DFT results

[DFT (PBE)] orthorhombic Mn2Co2AlIn3 intermetallic (No. 69) (remark: doubtful: the cell and its end members may not have kept one structure): formation energy referenced to the P4/mmm phases of MnCoAl2 and MnCoIn2 = 74.90 meV/atom